Simulation summary

DFT-LDA predicts that the (010) surface of RhCoCuAl3 (space group Amm2, orthorhombic) (10.4 Å thick layer) (remark: doubtful: it includes the strain energy of another functional's geometry) has an E_surf of 2.0 J/m².
TM gives a nickel-for-palladium substitution in Pd2TeSe6 (space group P-31m, trigonal) (1 of 6 replaced) a DOS within ~0.4 eV of EF of 0.495 states/eV per atom.
r2SCAN+SOC predicts that a zinc-for-magnesium substitution in Ba2MgAu (space group R3m, rhombohedral) (1 of 7 replaced) has a DOS within ~0.4 eV of EF of 0.913 states/eV per atom.
BLYP gives the (100) surface of Pb2SeTe (space group I4_1/amd, tetragonal) (9.4 Å thick layer) an ionization potential of 4.1 eV.